Task: estimate the PBE+D2 result for Mg3ZnSi4N8 (P1) (remark: doubtful: it includes the strain energy of another functional's geometry).
Answer: ZnSiN2–MgSiN2 mixing energy (Pna21 endmembers as reference) -4.035 meV per atom

Task: estimate the PET-MAD-S 1.6 (machine-learned potential) result for MgZnSi2N4 (Pc).
Answer: ZnSiN2–MgSiN2 mixing energy (Pna21 endmembers as reference) -3.642 meV per atom